First-principles data

Formula & Space group & Case & Theory & Electron affinity (EA) [eV] & experiment \\
\hline
rutile-type SiO₂ (110) & - & film 14.7 angstroms in thickness & DFT-LDA & 4.3 & SiO2 (amorphous): electron affinity 0.9 eV (298 K) \\
Al1 N2 Sc1 (112̄0) & R3̄m, rhombohedral & film 7.6 angstroms in thickness & WC & 2.9 & - \\
OII-HfO₂ (001) & - & film 13.0 angstroms in thickness & r2SCAN meta-GGA & 3.9 & HfO2 (phase not stated): electron affinity 2.7 eV \\
Al1 As2 In2 Sb1 (112̄0) & P3m1, trigonal & film 8.7 angstroms in thickness & r2SCAN meta-GGA & 3.9 & - \\
Bi2 Se3 (100) & Pnma, orthorhombic & film 11.7 angstroms in thickness & HSE06@PBE & 4.1 & - \\
Bi1 Na1 S2 (100) & Fdd2, orthorhombic & film 6.1 angstroms in thickness & revPBE+D3(BJ) & 3.9 & - \\
Sb2 Se2 Te1 & R3̄m, rhombohedral & two-dimensional crystal, 3 layers thick & r2SCAN+rVV10 & 4.6 & - \\
Al1 O3 Sc1 (100) & C2/m, monoclinic & film 18.5 angstroms in thickness & DFT-LDA & 2.7 & - \\